Simulation summary

According to vdW-DF2, CF3 on an otherwise clean Ir(111) surface (adsorbed as the whole molecule, 0.98 per square nanometre) has a shortest bond from adsorbate C to surface Ir of 2.11 angstrom. According to rev-vdW-DF2, the CHCNCH adsorbate on the Al/Ir-terminated IrAl(110) facet has a shortest C–Ir bond length between adsorbate and surface of 2.09 angstrom, a shortest C–Al bond length between adsorbate and surface of 2.17 angstrom, a C–H bond distance in the adsorbate of 1.10 angstrom, a d_C–C of the adsorbed species of 1.42 angstrom and a longest C–N bond in the adsorbed species of 1.40 angstrom. At the rev-vdW-DF2 level, the surface ring cyclo[CH2CH2CH2CH2CH2CH2CHCH] on Si-terminated IrSi(011) (in the setting with b < a < c) shows a shortest C–Ir bond length between adsorbate and surface of 2.22 angstrom, a shortest C–Si bond length between adsorbate and surface of 1.90 angstrom and a r_max(C–C), adsorbate-internal bonds of 1.54 angstrom.